tetragonal SrHgZn2F8 (strontium mercury zinc fluoride) (space group I-4, tetragonal); r2SCAN meta-GGA; electrons per atom (filled shells, Hg 5d): 9.9; band centre from the valence band top (filled shells, Hg 5d): -3.13 eV; electrons per atom (filled shells, Zn 3d): 9.9; band centre from the valence band top (filled shells, Zn 3d): -2.63 eV; electrons per atom (filled shells, F 2p): 5.8; band centre from the valence band top (filled shells, F 2p): -1.96 eV
K2Cu3P4O12F4 (space group P21/c); r²SCAN+U; electrons per atom (filled shells, K 3p): 6.0; band centre from the valence band top (filled shells, K 3p): -11.02 eV; electrons per atom (filled shells, Cu 3d): 9.2; band centre from the valence band top (filled shells, Cu 3d): -3.25 eV; electrons per atom (filled shells, P 3p): 1.0; band centre from the valence band top (filled shells, P 3p): -5.35 eV
orthorhombic Ti-Zn compound TiZn16 (space group Cmcm, orthorhombic); r2SCAN meta-GGA; electrons per atom (filled shells, Ti 3d): 3.6; band centre from the Fermi level (filled shells, Ti 3d): -1.48 eV; electrons per atom (filled shells, Zn 3d): 10; band centre from the Fermi level (filled shells, Zn 3d): -7.88 eV
monoclinic Rb3K2InBr6 (rubidium potassium indium bromide) (space group C2/m, monoclinic); r²SCAN+rVV10; electrons per atom (filled shells, Rb 4p): 6.0; band centre from the valence band top (filled shells, Rb 4p): -10.08 eV; electrons per atom (filled shells, K 3p): 6.0; band centre from the valence band top (filled shells, K 3p): -12.76 eV; electrons per atom (filled shells, In 5s): 1.9; band centre from the valence band top (filled shells, In 5s): -2.16 eV
orthorhombic La-In compound LaIn5 (space group Immm, orthorhombic); r2SCAN meta-GGA; electrons per atom (filled shells, La 5d): 2.4; band centre from the Fermi level (filled shells, La 5d): -2.29 eV; electrons per atom (filled shells, La 4f): 0.2; band centre from the Fermi level (filled shells, La 4f): -1.24 eV; electrons per atom (filled shells, In 5s): 1.2; band centre from the Fermi level (filled shells, In 5s): -5.19 eV
tetragonal Sc-Nb-Zn compound Sc5NbZn4 (space group P4/mmm, tetragonal); r2SCAN meta-GGA; electrons per atom (filled shells, Sc 3d): 2.1; band centre from the Fermi level (filled shells, Sc 3d): -1.51 eV; electrons per atom (filled shells, Nb 4d): 4.4; band centre from the Fermi level (filled shells, Nb 4d): -1.36 eV; electrons per atom (filled shells, Zn 3d): 9.9; band centre from the Fermi level (filled shells, Zn 3d): -7.26 eV
hexagonal La3AuGeSe7 (space group P63, hexagonal); r²SCAN+rVV10; electrons per atom (filled shells, La 5d): 1.8; electrons per atom (filled shells, La 4f): 0.2; band centre from the valence band top (filled shells, La 4f): -1.31 eV; electrons per atom (filled shells, Au 5d): 9.5; band centre from the valence band top (filled shells, Au 5d): -3.50 eV; electrons per atom (filled shells, Ge 4s): 1.3
tetragonal La-Pd-Ga-Al compound La2PdGa3Al4 (space group P-4m2, tetragonal); r2SCAN meta-GGA; electrons per atom (filled shells, Ga 4s): 1.0; band centre from the Fermi level (filled shells, Ga 4s): -7.20 eV; electrons per atom (filled shells, Ga 4p): 2.3; band centre from the Fermi level (filled shells, Ga 4p): -3.23 eV; electrons per atom (filled shells, Al 3p): 2.0; band centre from the Fermi level (filled shells, Al 3p): -3.50 eV
cubic Fe-Rh-Ir-Al compound FeRhIrAl (space group F-43m, cubic); r2SCAN meta-GGA; electrons per atom (filled shells, Fe 3d): 6.4; band centre from the Fermi level (filled shells, Fe 3d): -4.42 eV; electrons per atom (filled shells, Rh 4d): 8.4; band centre from the Fermi level (filled shells, Rh 4d): -3.58 eV; electrons per atom (filled shells, Ir 5d): 8.2; band centre from the Fermi level (filled shells, Ir 5d): -3.81 eV
antiperovskite tetrairon mononitride; r2SCAN meta-GGA; electrons per atom (filled shells, Fe 3d): 6.6; band centre from the Fermi level (filled shells, Fe 3d): -3.01 eV; electrons per atom (filled shells, N 2p): 4.4; band centre from the Fermi level (filled shells, N 2p): -6.92 eV
triclinic Na8P8O24·6H2O (space group P-1, triclinic); r2SCAN meta-GGA; electrons per atom (filled shells, H 1s): 0.4; band centre from the valence band top (filled shells, H 1s): -6.24 eV; electrons per atom (filled shells, P 3p): 1.2; band centre from the valence band top (filled shells, P 3p): -5.28 eV; electrons per atom (filled shells, O 2p): 5.0; band centre from the valence band top (filled shells, O 2p): -2.69 eV
orthorhombic Sc-Rh-Ga compound Sc2Rh2Ga (space group Immm, orthorhombic); r2SCAN meta-GGA; electrons per atom (filled shells, Sc 3d): 1.7; band centre from the Fermi level (filled shells, Sc 3d): -2.34 eV; electrons per atom (filled shells, Rh 4d): 8.4; band centre from the Fermi level (filled shells, Rh 4d): -2.77 eV; electrons per atom (filled shells, Ga 4s): 1.2; band centre from the Fermi level (filled shells, Ga 4s): -7.10 eV
KLiCu2Cl4 (space group I222); r²SCAN+rVV10; electrons per atom (filled shells, K 3p): 6.0; band centre from the valence band top (filled shells, K 3p): -13.67 eV; electrons per atom (filled shells, Cu 3d): 9.8; band centre from the valence band top (filled shells, Cu 3d): -1.48 eV; electrons per atom (filled shells, Cl 3p): 5.7; band centre from the valence band top (filled shells, Cl 3p): -4.23 eV
monoclinic BaH4I2O10·2H2O (space group C2/c, monoclinic); r2SCAN meta-GGA; electrons per atom (filled shells, Ba 5p): 6.0; band centre from the valence band top (filled shells, Ba 5p): -9.71 eV; electrons per atom (filled shells, H 1s): 0.3; band centre from the valence band top (filled shells, H 1s): -6.27 eV; electrons per atom (filled shells, I 5p): 1.6; band centre from the valence band top (filled shells, I 5p): -6.10 eV
tetragonal Ni-Cu-Al compound Ni3CuAl4 (space group P4/mmm, tetragonal); r2SCAN meta-GGA; electrons per atom (filled shells, Ni 3d): 9.0; band centre from the Fermi level (filled shells, Ni 3d): -2.45 eV; electrons per atom (filled shells, Cu 3d): 9.7; band centre from the Fermi level (filled shells, Cu 3d): -4.26 eV; electrons per atom (filled shells, Al 3p): 2.4; band centre from the Fermi level (filled shells, Al 3p): -4.63 eV
monoclinic Sr2Ti6O13 (strontium titanium oxide) (space group C2/m, monoclinic); r²SCAN+U; electrons per atom (filled shells, Ti 3d): 2.0; band centre from the valence band top (filled shells, Ti 3d): -5.27 eV; electrons per atom (filled shells, O 2p): 5.0; band centre from the valence band top (filled shells, O 2p): -5.03 eV
monoclinic Zn-In-Ga compound ZnIn5Ga (space group C2/c, monoclinic); r2SCAN meta-GGA; electrons per atom (filled shells, Zn 3d): 10; band centre from the Fermi level (filled shells, Zn 3d): -7.59 eV; electrons per atom (filled shells, In 5s): 1.3; band centre from the Fermi level (filled shells, In 5s): -4.72 eV; electrons per atom (filled shells, In 5p): 1.8; band centre from the Fermi level (filled shells, In 5p): -3.63 eV
tetragonal Zr-Pt-Ga compound ZrPt5Ga (space group P4/mmm, tetragonal); r2SCAN meta-GGA; electrons per atom (filled shells, Zr 4d): 2.9; band centre from the Fermi level (filled shells, Zr 4d): -3.53 eV; electrons per atom (filled shells, Pt 5d): 9.0; band centre from the Fermi level (filled shells, Pt 5d): -3.26 eV; electrons per atom (filled shells, Ga 4s): 1.2; band centre from the Fermi level (filled shells, Ga 4s): -7.45 eV
orthorhombic LaCm3O4Cl4 (space group Amm2, orthorhombic); r2SCAN meta-GGA; electrons per atom (filled shells, La 5d): 1.2; band centre from the valence band top (filled shells, La 5d): -2.89 eV; electrons per atom (filled shells, La 4f): 0.2; band centre from the valence band top (filled shells, La 4f): -1.90 eV; electrons per atom (filled shells, Cm 6d): 1.2; band centre from the valence band top (filled shells, Cm 6d): -2.89 eV
HoCo2Ge2 (space group I4/mmm); r2SCAN meta-GGA; electrons per atom (filled shells, Ge 4p): 3.1; band centre from the Fermi level (filled shells, Ge 4p): -3.66 eV
Ce7IrBr12 (space group R-3); r²SCAN+U; electrons per atom (filled shells, Ce 5d): 1.7; band centre from the Fermi level (filled shells, Ce 5d): -3.43 eV; electrons per atom (filled shells, Ce 4f): 1.2; band centre from the Fermi level (filled shells, Ce 4f): -1.42 eV; electrons per atom (filled shells, Ir 5d): 7.6; band centre from the Fermi level (filled shells, Ir 5d): -3.16 eV
MgMo2O2(PO4)2 (space group P1); r²SCAN+U; electrons per atom (filled shells, Mo 4d): 3.8; band centre from the valence band top (filled shells, Mo 4d): -3.61 eV; electrons per atom (filled shells, P 3p): 1.0; band centre from the valence band top (filled shells, P 3p): -6.58 eV; electrons per atom (filled shells, O 2p): 5.0; band centre from the valence band top (filled shells, O 2p): -4.17 eV
triclinic C10H22Cl2N2O4 (space group P-1, triclinic); r²SCAN+rVV10; electrons per atom (filled shells, C 2p): 2.8; band centre from the valence band top (filled shells, C 2p): -4.56 eV; electrons per atom (filled shells, H 1s): 0.6; band centre from the valence band top (filled shells, H 1s): -5.16 eV; electrons per atom (filled shells, O 2p): 4.7; band centre from the valence band top (filled shells, O 2p): -2.36 eV
monoclinic Ba-Au-In compound Ba2Au3In2 (space group C2/m, monoclinic); r2SCAN meta-GGA; electrons per atom (filled shells, Ba 5p): 6.0; band centre from the Fermi level (filled shells, Ba 5p): -14.13 eV; electrons per atom (filled shells, Au 5d): 9.7; band centre from the Fermi level (filled shells, Au 5d): -4.68 eV; electrons per atom (filled shells, In 5s): 1.6; band centre from the Fermi level (filled shells, In 5s): -5.20 eV